Calculated properties

When ZnSb2 in P21/c (temperature: 600, bands: hse06, carriers: holes, doping: 19) is calculated with strained cells' levels (r2SCAN, without spin-orbit coupling), the deformation potential E_def of the valence band is 2.6 eV.